Mn2AgSnSe4 in I-42m, neutral Sn vacancy, 32-atom cell | PBEsol | density of states within about 0.4 eV of the Fermi level 0.163 states/eV per atom | net spin moment of the cell 0.000 μB | largest spin moment on one atom 3.961 μB